First-principles data

TaP in Cmcm by r²SCAN → optical reflectivity at a wavelength of 589 nm 50.73 %, n(589 nm) 3.310, n(193 nm) 2.239, k (193 nm) 2.576
ordered Hf1.5Ti1.5Ni2Zn in I4/mmm, I4/mmm atomic arrangement with 78% mixed pairs by PET-OMat-S (machine-learned potential) → volume 15.5 A^3/atom
Ag3Mn3VS8 in R-3m by PET-OMat-S (machine-learned potential) → E_f -0.45 eV per atom
TiMnIr6 in P-6m2 by OFR2 → magnetic moment per atom 0.19 μ_B/atom
Ni8N in Fm-3m, +1% [001] uniaxial strain by rMS-RPBEl → density of electronic states g(E) within roughly 0.2 eV on either side of the Fermi level 1.135 states/eV per atom, spin polarization near EF -45.27 %, highest spin moment of any atom 0.773 μB
Mn5Rh in P4/mmm by optB86b-vdW (remark: doubtful: it includes the strain energy of another functional's geometry) → E_f 0.55 eV per atom
ordered Cd0.5Zn0.5S in P-4m2, (110) in-plane biaxial strain of -0.8% by PBEsol → E(ε) − E(0) 0.714 meV/atom, mean in-plane stress (negative in compression) -0.561 GPa
Ba2YLuAu2Te6 in C2/m by PBEsol → volume 30.3 A^3/atom